Simulation summary

| Crystal | Case | Functional | Remark | Hydrostatic strain-induced shift in formation energy for charge state q = -1 at ΔV/V = -1.5%, with E_F at the valence band maximum [meV] | Hydrostatic strain-induced shift in formation energy for charge state q = -1 at ΔV/V = +1.5%, with E_F at the valence band maximum [meV] | Strain-induced change in formation energy of the defect in charge state -1 with the Fermi level at the valence band maximum, most favourable orientation, (001) biaxial strain of -2% [meV] | Strain-induced change in formation energy of the defect in charge state -1 with the Fermi level at the valence band maximum, most favourable orientation, (001) biaxial strain of +2% [meV] | E_form(ε = -1%) − E_form(ε = 0), uniaxial σ ∥ [110], q = -1, E_F = E_V, lowest-energy orientation [meV] | E_form(ε = +1%) − E_form(ε = 0), uniaxial σ ∥ [110], q = -1, E_F = E_V, lowest-energy orientation [meV] |
|---|---|---|---|---|---|---|---|---|---|
| Si | substitutional Ni, most stable geometry for each charge state | HSE | the spin is unsure | -72 | 63 | -420 | -307 | -155 | -110 |